Computed values

formula  case  theory  remark  result
C on Si's site near the interface of nitrided SiO2 on the polar faces of 4H-SiC  1.1 Å into the 4H-SiC from interface 2, the C face, (000-1), of 4H-SiC against nitrided SiO2, at a site bonded to 2 C + 2 N  HSE06 hybrid DFT  one site in one model  net spin moment (charge state -3) 1 μB; length of the C atom's shortest bond, to C (charge state -3) 1.303 Å; intrinsic atomic orbital (IAO) charge of the C atom (charge state -3) -0.01 e; largest Hirshfeld spin of one atom, on C (charge state -3) 0.37 μB
copper substituting for gallium together with added hydrogen near the amorphous SiO2/amorphous InGaZnO4 interface  at a depth of 2.8 Å in amorphous InGaZnO4 from interface 1  HSE06 hybrid DFT  one site in one model; a broken-symmetry spin state  net spin moment (charge state +3) 0.00 μB; largest Hirshfeld spin of one atom, on Cu (charge state +3) 0.24 μB